r2SCAN run on In3NiPd (11-20) (space group P-3m1, #164), 6.7 Å thin film finished: theoretical band-gap energy = 0.00 eV
LDA run on Al2NiTi, slab cut parallel to the (001) plane, slab thickness of about 12 Å, indexed in the ordered cell, Al atoms nearest the surface replaced with Ag finished: theoretical band-gap energy = 0.00 eV
HSE06 run on Sn3YLa4 (space group I4/mcm, #140) finished: theoretical band-gap energy = 0.00 eV
HISS run on Sn2Au3Sr (001) (space group C2/m, #12), 13.2 Å thin film finished: theoretical band-gap energy = 0.00 eV
r2SCAN+D3(BJ) run on Ga2AlZr6N3 (space group C2/m, #12) finished: theoretical band-gap energy = 0.00 eV
r2SCAN+SOC run on RuV11 (001) (space group Immm, #71), 12.5 Å thin film finished: theoretical band-gap energy = 0.00 eV
HSE06 run on NiPt (space group I41/amd), (001) surface, 5.7 Å film finished: theoretical band-gap energy = 0.00 eV [experiment: bulk Pt0.5Ni0.5 (alloy, disordered fcc, Fm-3m): band gap 0 eV (a metal, no gap)]
HISS run on SnCu2Tl2Se4 (space group Fmm2, #42) finished: theoretical band-gap energy = 1.13 eV